Simulation summary

compound; symmetry; system; theory; magnetic moment [μB/atom]
ScCrO4; I4_1/amd, no. 141; started as I41/amd; LAK; 0.17